[r²SCAN+D3(BJ)-ATM] Sn2GeSiO8 (Imm2, No. 44), neutral F interstitial, 36-atom cell, from the pure elements (remark: doubtful: it includes the strain energy of another functional's geometry): ΔEf = 1.5 eV
[optB88-vdW] Zr2PdSi2 (P4/mbm, No. 127), neutral interstitial Si, 40-atom cell, from the pure elements (remark: doubtful: it includes the strain energy of another functional's geometry): ΔEf = 1.3 eV
[MACE-MPA-0 (machine-learned potential)] Cr2GaC (chromium gallium carbide) (R-3m, No. 166), neutral Cr vacancy defect, 28-atom cell, from the pure elements: ΔEf = 2.2 eV
[r²SCAN] YSc2InN4 (Pmmm), neutral Sc vacancy, 32-atom cell, from the pure elements: ΔEf = 9.2 eV
[GGA-PBEsol] CaPtP (Pmc2_1, No. 26), neutral Pt vacancy defect (site 1 of 2), 24-atom cell, from the pure elements: ΔEf = 2.5 eV
[HSE] CaLaZn (I4mm, No. 107), neutral Ca vacancy defect, 27-atom cell, from the pure elements (remark: doubtful: it includes the strain energy of another functional's geometry): ΔEf = 1.8 eV
[PET-OMat-S (machine-learned potential)] Y2Pd4ZnSi3 (P-4m2), neutral Pd vacancy (site 1 of 3), 30-atom cell, from the pure elements: ΔEf = 2.1 eV
[GGA-PBEsol] Zn6S3SeTe2 (Cm), neutral Zn vacancy (site 3 of 6), 24-atom cell, from the pure elements (remark: doubtful: it relaxed to a cell whose proportions differ from the given one's by over 8%): ΔEf = 2.7 eV
[GGA-PBEsol] Ca2Ir4ZnGa3 (P-4m2, No. 115), neutral H interstitial, 40-atom cell, from the pure elements: ΔEf = -0.3 eV
[SCAN+rVV10] CaNiGa4 (Pmma, No. 51), neutral interstitial Ca, 24-atom cell, from the pure elements (remark: doubtful: it includes the strain energy of another functional's geometry): ΔEf = 3.4 eV
[r²SCAN+SOC] Ta3W2Mo (Cmmm, No. 65), neutral Mo on the Ta site (next to 2 Mo and 6 W), 36-atom cell, from the pure elements (remark: doubtful: it includes the strain energy of another functional's geometry): ΔEf = 0.0 eV
[optB88-vdW] ZnAl (P4/nmm, No. 129), neutral Zn on the Al site, 32-atom cell, Zn-rich (remark: doubtful: it includes the strain energy of another functional's geometry): ΔEf = -0.1 eV
[r²SCAN] Ca3Ag8Ga (Cm), neutral Ga-on-Ca antisite (next to 12 Ag and 4 Ca), 36-atom cell, from the pure elements: ΔEf = 0.9 eV
[r²SCAN] VRu2Zn (P4/mmm), neutral V vacancy, 32-atom cell, from the pure elements: ΔEf = 4.4 eV
[r²SCAN+D3(BJ)-ATM] ZnV2O4 (R3m), neutral O vacancy (site 2 of 4), 28-atom cell, from the pure elements (remark: doubtful: it includes the strain energy of another functional's geometry): ΔEf = 6.2 eV
[GGA-PBEsol] GaAlAs2 (P1, No. 1), neutral Kr interstitial, 24-atom cell, from the pure elements: ΔEf = 5.0 eV